Relaxed structures from a DFT study of H2O adsorbed on Rh(111) precovered with 1.9 (EtCp) per nm²

They can include metastable forms and reference structures, such as a clean host or a free molecule. Learned potentials proposed many of the starting structures, and made any amorphous part.

A slab (C21H29ORh100), relaxed in rev-vdW-DF2 with the first 50 atoms held:
151
Lattice="13.4753 0 0 -6.7377 11.67 0 0 0 25" pbc="T T F"
Rh 0 1.556 6
Rh 2.695 1.556 6
Rh 5.39 1.556 6
Rh 8.085 1.556 6
Rh 10.78 1.556 6
Rh -1.347 3.89 6
Rh 1.348 3.89 6
Rh 4.043 3.89 6
Rh 6.738 3.89 6
Rh 9.433 3.89 6
Rh -2.695 6.224 6
Rh 0 6.224 6
Rh 2.695 6.224 6
Rh 5.39 6.224 6
Rh 8.085 6.224 6
Rh -4.043 8.558 6
Rh -1.347 8.558 6
Rh 1.348 8.558 6
Rh 4.043 8.558 6
Rh 6.738 8.558 6
Rh -5.39 10.892 6
Rh -2.695 10.892 6
Rh 0 10.892 6
Rh 2.695 10.892 6
Rh 5.39 10.892 6
Rh 1.348 0.778 8.2
Rh 4.043 0.778 8.2
Rh 6.738 0.778 8.2
Rh 9.433 0.778 8.2
Rh 12.128 0.778 8.2
Rh 0 3.112 8.2
Rh 2.695 3.112 8.2
Rh 5.39 3.112 8.2
Rh 8.085 3.112 8.2
Rh 10.78 3.112 8.2
Rh -1.347 5.446 8.2
Rh 1.348 5.446 8.2
Rh 4.043 5.446 8.2
Rh 6.738 5.446 8.2
Rh 9.433 5.446 8.2
Rh -2.695 7.78 8.2
Rh 0 7.78 8.2
Rh 2.695 7.78 8.2
Rh 5.39 7.78 8.2
Rh 8.085 7.78 8.2
Rh -4.043 10.114 8.2
Rh -1.347 10.114 8.2
Rh 1.348 10.114 8.2
Rh 4.043 10.114 8.2
Rh 6.738 10.114 8.2
Rh 5.394 0 10.352
Rh 8.091 0.006 10.353
Rh -1.339 2.333 10.366
Rh 1.339 2.336 10.366
Rh 4.034 2.334 10.353
Rh 9.438 2.342 10.368
Rh 6.739 2.358 10.378
Rh -0.001 4.686 10.385
Rh 2.696 4.676 10.368
Rh 5.402 4.665 10.367
Rh 8.083 4.671 10.376
Rh 10.774 4.665 10.366
Rh -1.34 6.987 10.376
Rh 1.346 6.999 10.375
Rh 4.044 6.998 10.372
Rh 6.747 7.005 10.377
Rh 9.424 6.997 10.374
Rh -5.397 9.347 10.361
Rh -2.69 9.326 10.356
Rh 0.016 9.323 10.366
Rh 2.689 9.33 10.363
Rh 5.384 9.343 10.379
Rh -4.057 11.662 10.37
Rh 4.061 11.66 10.379
Rh 6.735 11.668 10.377
Rh 5.374 1.544 12.522
Rh 8.074 1.53 12.508
Rh 2.72 1.566 12.51
Rh 10.762 1.569 12.509
Rh -1.36 3.886 12.522
Rh 1.348 3.866 12.513
Rh 4.038 3.876 12.515
Rh -2.683 6.233 12.509
Rh 5.367 6.228 12.508
Rh -4.032 8.569 12.504
Rh -1.368 8.574 12.509
Rh 4.051 8.57 12.508
Rh 6.736 8.551 12.504
Rh -2.679 10.887 12.519
Rh -0.005 10.905 12.514
Rh 2.681 10.898 12.515
Rh -0.003 1.566 12.613
Rh 9.431 3.88 12.61
Rh 2.697 6.2 12.602
Rh 6.727 3.872 12.744
Rh 8.09 6.243 12.685
Rh 1.353 8.574 12.669
Rh -5.371 10.89 12.677
Rh -0.01 6.213 12.761
Rh 5.368 10.901 12.756
C 0.043 0.956 14.637
C 8.927 4.201 14.64
C 2.203 6.488 14.634
C 1.229 0.074 14.675
C 8.781 5.673 14.683
C 7.381 5.999 14.72
C 2.12 7.96 14.658
C 0.739 8.356 14.717
H -2.874 8.818 14.747
C -5.944 10.375 14.719
C 12.329 0.07 14.779
C 7.553 3.636 14.771
C 6.62 4.734 14.755
C 0.806 5.988 14.785
C -0.076 7.127 14.766
C 6.055 10.375 14.761
H 7.86 1.512 14.905
H 5.329 1.824 14.886
H -1.418 4.136 14.869
H 2.825 10.88 14.898
H 2.201 0.421 15.033
H 10.694 1.454 14.971
H 2.952 8.582 14.993
H 1.084 3.878 15.067
H 9.566 6.334 15.057
H 6.975 6.932 15.115
H 0.378 9.306 15.115
H -5.341 9.551 15.107
H 0.062 1.89 15.209
H 9.735 3.734 15.217
H 5.607 4.681 15.158
H 3.003 5.987 15.195
H -1.082 7.139 15.185
H 5.497 9.532 15.172
C 11.123 0.59 15.527
C 7.367 2.322 15.489
C 0.562 4.721 15.568
O -2.974 8.701 15.726
C 5.936 1.918 15.81
C -0.897 4.367 15.823
C 3.289 11.253 15.835
H -2.729 9.572 16.084
H 5.914 0.942 16.318
H -1.44 5.195 16.304
H 9.228 0.045 16.435
H 7.949 2.391 16.432
H 3.676 10.388 16.396
H 11.503 1.016 16.478
H 5.438 2.656 16.458
H -0.982 3.484 16.474
H 1.079 4.851 16.541

A slab (C21H29ORh100), relaxed in rev-vdW-DF2 with the first 50 atoms held:
151
Lattice="13.4753 0 0 -6.7377 11.67 0 0 0 25" pbc="T T F"
Rh 0 1.556 6
Rh 2.695 1.556 6
Rh 5.39 1.556 6
Rh 8.085 1.556 6
Rh 10.78 1.556 6
Rh -1.347 3.89 6
Rh 1.348 3.89 6
Rh 4.043 3.89 6
Rh 6.738 3.89 6
Rh 9.433 3.89 6
Rh -2.695 6.224 6
Rh 0 6.224 6
Rh 2.695 6.224 6
Rh 5.39 6.224 6
Rh 8.085 6.224 6
Rh -4.043 8.558 6
Rh -1.347 8.558 6
Rh 1.348 8.558 6
Rh 4.043 8.558 6
Rh 6.738 8.558 6
Rh -5.39 10.892 6
Rh -2.695 10.892 6
Rh 0 10.892 6
Rh 2.695 10.892 6
Rh 5.39 10.892 6
Rh 1.348 0.778 8.2
Rh 4.043 0.778 8.2
Rh 6.738 0.778 8.2
Rh 9.433 0.778 8.2
Rh 12.128 0.778 8.2
Rh 0 3.112 8.2
Rh 2.695 3.112 8.2
Rh 5.39 3.112 8.2
Rh 8.085 3.112 8.2
Rh 10.78 3.112 8.2
Rh -1.347 5.446 8.2
Rh 1.348 5.446 8.2
Rh 4.043 5.446 8.2
Rh 6.738 5.446 8.2
Rh 9.433 5.446 8.2
Rh -2.695 7.78 8.2
Rh 0 7.78 8.2
Rh 2.695 7.78 8.2
Rh 5.39 7.78 8.2
Rh 8.085 7.78 8.2
Rh -4.043 10.114 8.2
Rh -1.347 10.114 8.2
Rh 1.348 10.114 8.2
Rh 4.043 10.114 8.2
Rh 6.738 10.114 8.2
Rh 5.394 0 10.352
Rh 8.091 0.006 10.353
Rh -1.339 2.333 10.366
Rh 1.339 2.337 10.366
Rh 4.034 2.334 10.353
Rh 9.438 2.343 10.368
Rh 6.739 2.358 10.378
Rh -0.002 4.686 10.385
Rh 2.696 4.676 10.368
Rh 5.402 4.665 10.367
Rh 8.083 4.671 10.376
Rh 10.774 4.665 10.366
Rh -1.339 6.987 10.376
Rh 1.346 6.999 10.375
Rh 4.045 6.998 10.372
Rh 6.747 7.005 10.377
Rh 9.424 6.997 10.374
Rh -5.397 9.347 10.361
Rh -2.69 9.326 10.356
Rh 0.016 9.323 10.366
Rh 2.689 9.33 10.363
Rh 5.384 9.343 10.379
Rh -4.056 11.662 10.37
Rh 4.061 11.66 10.379
Rh 6.735 11.668 10.377
Rh 5.374 1.544 12.522
Rh 8.074 1.53 12.508
Rh 2.72 1.566 12.51
Rh 10.762 1.569 12.509
Rh -1.36 3.886 12.522
Rh 1.348 3.867 12.514
Rh 4.038 3.876 12.515
Rh -2.683 6.233 12.509
Rh 5.367 6.228 12.508
Rh -4.032 8.57 12.504
Rh -1.368 8.574 12.509
Rh 4.051 8.571 12.508
Rh 6.736 8.552 12.504
Rh -2.679 10.887 12.519
Rh -0.005 10.905 12.514
Rh 2.681 10.898 12.515
Rh -0.002 1.566 12.613
Rh 9.431 3.88 12.61
Rh 2.697 6.2 12.602
Rh 6.727 3.873 12.743
Rh 8.09 6.244 12.685
Rh 1.353 8.574 12.669
Rh -5.371 10.89 12.677
Rh -0.01 6.214 12.76
Rh 5.368 10.901 12.756
C 0.043 0.957 14.636
C 8.928 4.202 14.64
C 2.204 6.488 14.633
C 1.23 0.075 14.675
C 8.782 5.674 14.682
C 7.382 6.001 14.719
C 2.122 7.961 14.658
C 0.74 8.356 14.717
H -2.867 8.834 14.745
C -5.943 10.376 14.719
C 12.329 0.071 14.779
C 7.554 3.638 14.77
C 6.621 4.736 14.755
C 0.807 5.988 14.785
C -0.075 7.126 14.766
C 6.056 10.376 14.761
H 7.856 1.513 14.902
H 5.324 1.836 14.888
H -1.417 4.14 14.869
H 2.826 10.88 14.898
H 2.202 0.423 15.032
H 10.694 1.454 14.969
H 2.953 8.582 14.992
H 1.085 3.878 15.064
H 9.568 6.335 15.056
H 6.977 6.934 15.115
H 0.379 9.306 15.116
H -5.341 9.553 15.108
H 0.062 1.891 15.208
H 9.736 3.734 15.217
H 5.608 4.683 15.158
H 3.005 5.988 15.194
H -1.081 7.139 15.185
H 5.497 9.533 15.173
C 11.123 0.592 15.526
C 7.367 2.323 15.488
C 0.564 4.72 15.567
O -2.962 8.714 15.725
C 5.934 1.923 15.811
C -0.895 4.367 15.823
C 3.289 11.254 15.834
H -2.709 9.582 16.083
H 5.91 0.945 16.315
H -1.436 5.195 16.306
H 9.229 0.046 16.434
H 7.95 2.39 16.43
H 3.677 10.39 16.396
H 11.503 1.018 16.476
H 5.441 2.66 16.464
H -0.98 3.483 16.472
H 1.082 4.849 16.539

A slab (C21H29ORh100), relaxed in rev-vdW-DF2 with the first 50 atoms held:
151
Lattice="13.4753 0 0 -6.7377 11.67 0 0 0 25" pbc="T T F"
Rh 0 1.556 6
Rh 2.695 1.556 6
Rh 5.39 1.556 6
Rh 8.085 1.556 6
Rh 10.78 1.556 6
Rh -1.347 3.89 6
Rh 1.348 3.89 6
Rh 4.043 3.89 6
Rh 6.738 3.89 6
Rh 9.433 3.89 6
Rh -2.695 6.224 6
Rh 0 6.224 6
Rh 2.695 6.224 6
Rh 5.39 6.224 6
Rh 8.085 6.224 6
Rh -4.043 8.558 6
Rh -1.347 8.558 6
Rh 1.348 8.558 6
Rh 4.043 8.558 6
Rh 6.738 8.558 6
Rh -5.39 10.892 6
Rh -2.695 10.892 6
Rh 0 10.892 6
Rh 2.695 10.892 6
Rh 5.39 10.892 6
Rh 1.348 0.778 8.2
Rh 4.043 0.778 8.2
Rh 6.738 0.778 8.2
Rh 9.433 0.778 8.2
Rh 12.128 0.778 8.2
Rh 0 3.112 8.2
Rh 2.695 3.112 8.2
Rh 5.39 3.112 8.2
Rh 8.085 3.112 8.2
Rh 10.78 3.112 8.2
Rh -1.347 5.446 8.2
Rh 1.348 5.446 8.2
Rh 4.043 5.446 8.2
Rh 6.738 5.446 8.2
Rh 9.433 5.446 8.2
Rh -2.695 7.78 8.2
Rh 0 7.78 8.2
Rh 2.695 7.78 8.2
Rh 5.39 7.78 8.2
Rh 8.085 7.78 8.2
Rh -4.043 10.114 8.2
Rh -1.347 10.114 8.2
Rh 1.348 10.114 8.2
Rh 4.043 10.114 8.2
Rh 6.738 10.114 8.2
Rh 0.005 0.009 10.368
Rh 2.704 -0.001 10.366
Rh 5.381 0.003 10.366
Rh 8.077 0 10.353
Rh 10.782 0.024 10.378
Rh -1.35 2.337 10.376
Rh 1.341 2.331 10.366
Rh 6.738 2.342 10.368
Rh 9.444 2.331 10.367
Rh 4.041 2.352 10.385
Rh -2.686 4.671 10.377
Rh -0.009 4.663 10.374
Rh 2.703 4.653 10.376
Rh 5.389 4.665 10.375
Rh 8.087 4.664 10.372
Rh -1.355 7.013 10.361
Rh 1.353 6.992 10.356
Rh 4.059 6.989 10.366
Rh 6.731 6.996 10.363
Rh 9.426 7.009 10.379
Rh -5.372 9.326 10.379
Rh -2.697 9.334 10.377
Rh -0.014 9.328 10.37
Rh 2.699 9.336 10.352
Rh 5.396 9.342 10.352
Rh 5.391 1.533 12.513
Rh 8.08 1.542 12.515
Rh 2.683 1.552 12.522
Rh 1.36 3.899 12.509
Rh 9.41 3.894 12.508
Rh -2.697 6.217 12.504
Rh 0.01 6.236 12.504
Rh 2.674 6.24 12.509
Rh 8.094 6.237 12.508
Rh 1.363 8.553 12.519
Rh 4.038 8.571 12.514
Rh 6.723 8.564 12.515
Rh -5.408 10.904 12.509
Rh 0.025 10.902 12.51
Rh 2.679 10.88 12.522
Rh 5.379 10.866 12.508
Rh -0.002 1.546 12.61
Rh 6.739 3.866 12.602
Rh -2.698 10.902 12.613
Rh 10.769 1.539 12.744
Rh -1.342 3.909 12.685
Rh 5.396 6.24 12.669
Rh -1.328 8.556 12.677
Rh 4.033 3.88 12.761
Rh -4.065 8.567 12.756
C -0.507 1.866 14.64
C 6.246 4.153 14.634
C -2.653 10.293 14.636
C -0.651 3.338 14.683
C -2.051 3.666 14.72
C 6.164 5.626 14.658
C 4.783 6.022 14.717
H 1.168 6.482 14.742
C -1.901 8.042 14.719
C -1.466 9.412 14.675
C 11.594 1.303 14.771
C 10.662 2.402 14.755
C 4.849 3.654 14.786
C 3.968 4.793 14.766
C -3.377 8.042 14.761
C -3.842 9.407 14.779
H 2.625 1.803 14.869
H 6.867 8.546 14.898
H 5.16 10.848 14.907
H 2.628 11.165 14.887
H 6.996 6.247 14.993
H -0.494 9.759 15.032
H -5.476 10.791 14.97
H 5.127 1.544 15.067
H 0.135 3.998 15.057
H -2.456 4.6 15.116
H 4.422 6.972 15.116
H -1.298 7.219 15.107
H 0.3 1.397 15.217
H 9.649 2.35 15.158
H 7.046 3.652 15.194
H 2.961 4.806 15.186
H -3.935 7.199 15.173
H -2.634 11.227 15.208
C -5.048 9.927 15.526
C 4.668 11.66 15.49
C 4.605 2.387 15.568
O 1.072 6.371 15.723
C 3.147 2.033 15.823
C 7.331 8.92 15.835
C 3.235 11.259 15.811
H 1.325 7.242 16.073
H 2.604 2.862 16.305
H 3.211 10.284 16.321
H 11.986 0.059 16.433
H 7.718 8.056 16.395
H 6.533 9.382 16.434
H 9.477 0.329 16.458
H 3.061 1.15 16.474
H 5.122 2.517 16.541
H -4.668 10.353 16.477

A slab (C21H29ORh100), relaxed in rev-vdW-DF2 with the first 50 atoms held:
151
Lattice="13.4753 0 0 -6.7377 11.67 0 0 0 25" pbc="T T F"
Rh 0 1.556 6
Rh 2.695 1.556 6
Rh 5.39 1.556 6
Rh 8.085 1.556 6
Rh 10.78 1.556 6
Rh -1.347 3.89 6
Rh 1.348 3.89 6
Rh 4.043 3.89 6
Rh 6.738 3.89 6
Rh 9.433 3.89 6
Rh -2.695 6.224 6
Rh 0 6.224 6
Rh 2.695 6.224 6
Rh 5.39 6.224 6
Rh 8.085 6.224 6
Rh -4.043 8.558 6
Rh -1.347 8.558 6
Rh 1.348 8.558 6
Rh 4.043 8.558 6
Rh 6.738 8.558 6
Rh -5.39 10.892 6
Rh -2.695 10.892 6
Rh 0 10.892 6
Rh 2.695 10.892 6
Rh 5.39 10.892 6
Rh 1.348 0.778 8.2
Rh 4.043 0.778 8.2
Rh 6.738 0.778 8.2
Rh 9.433 0.778 8.2
Rh 12.128 0.778 8.2
Rh 0 3.112 8.2
Rh 2.695 3.112 8.2
Rh 5.39 3.112 8.2
Rh 8.085 3.112 8.2
Rh 10.78 3.112 8.2
Rh -1.347 5.446 8.2
Rh 1.348 5.446 8.2
Rh 4.043 5.446 8.2
Rh 6.738 5.446 8.2
Rh 9.433 5.446 8.2
Rh -2.695 7.78 8.2
Rh 0 7.78 8.2
Rh 2.695 7.78 8.2
Rh 5.39 7.78 8.2
Rh 8.085 7.78 8.2
Rh -4.043 10.114 8.2
Rh -1.347 10.114 8.2
Rh 1.348 10.114 8.2
Rh 4.043 10.114 8.2
Rh 6.738 10.114 8.2
Rh -0.006 0.009 10.356
Rh 8.085 0 10.376
Rh 1.343 2.349 10.364
Rh 4.053 2.333 10.355
Rh 6.755 2.334 10.374
Rh 9.425 2.333 10.37
Rh 12.118 2.346 10.379
Rh -2.679 4.658 10.379
Rh -0.003 4.666 10.378
Rh 2.685 4.663 10.367
Rh 5.39 4.68 10.376
Rh 8.087 4.676 10.366
Rh -1.337 6.997 10.368
Rh 1.344 7.003 10.367
Rh 4.046 6.993 10.373
Rh 6.735 7.003 10.375
Rh 9.429 6.995 10.369
Rh -2.698 9.328 10.351
Rh 2.7 9.339 10.374
Rh 5.396 9.329 10.366
Rh 8.066 9.325 10.375
Rh 0.003 9.354 10.379
Rh -4.04 11.668 10.352
Rh -1.329 11.664 10.367
Rh 4.036 11.668 10.368
Rh -0.003 1.528 12.511
Rh 2.702 1.546 12.506
Rh 5.363 1.561 12.508
Rh 10.79 1.565 12.512
Rh 4.041 3.869 12.517
Rh 6.734 3.88 12.508
Rh 9.424 3.899 12.517
Rh -2.712 6.237 12.51
Rh 2.704 6.222 12.503
Rh 1.342 8.534 12.512
Rh -4.023 8.58 12.507
Rh -1.36 8.559 12.523
Rh 4.027 8.571 12.507
Rh -5.389 10.914 12.521
Rh -2.704 10.886 12.511
Rh 5.396 10.903 12.515
Rh -0.006 6.232 12.62
Rh 8.092 6.233 12.609
Rh 2.695 10.869 12.604
Rh 8.092 1.569 12.677
Rh 1.364 3.878 12.673
Rh 5.377 6.211 12.693
Rh 6.747 8.581 12.719
Rh -1.367 3.894 12.758
Rh -0.015 10.88 12.754
C 0.047 5.614 14.642
C 7.558 6.549 14.637
C 2.187 11.139 14.636
C 8.848 0.941 14.662
C 7.468 1.343 14.72
C 0.813 3.367 14.715
C 1.238 4.739 14.675
C 6.21 5.944 14.689
C 5.227 6.994 14.719
C 7.363 8.021 14.743
C 5.946 8.282 14.736
C 6.648 0.117 14.763
C -0.662 3.357 14.757
C -1.136 4.719 14.786
C 0.787 10.644 14.784
H 9.569 3.853 14.935
H -4.104 8.782 14.939
H -1.457 8.795 14.877
H 2.983 0.327 14.964
H 9.682 1.557 15.002
H 2.209 5.086 15.036
H -2.77 6.095 15.034
H 3.752 1.631 15.057
H 7.113 2.291 15.128
H 1.412 2.542 15.105
H 6.037 4.933 15.065
H 4.215 6.889 15.115
H 1.049 8.533 15.064
H 5.499 9.195 15.138
H 5.637 0.12 15.175
H -1.21 2.506 15.165
H 8.371 6.085 15.203
H 0.059 6.546 15.217
H 2.984 10.635 15.198
H -5.38 9.956 15.298
C -5.096 8.898 15.429
O 3.325 0.961 15.633
C -2.331 5.22 15.562
C 0.532 9.378 15.566
C -0.929 9.033 15.825
C 10.065 4.192 15.869
H -1.468 9.867 16.299
H 10.481 3.309 16.377
H 9.29 4.615 16.526
H -1.935 5.623 16.516
H -1.015 8.155 16.483
H 1.051 9.505 16.538
C 8.515 8.57 16.923
H 8.863 7.537 17.077
H 7.55 8.682 17.439
H -4.236 9.247 17.398
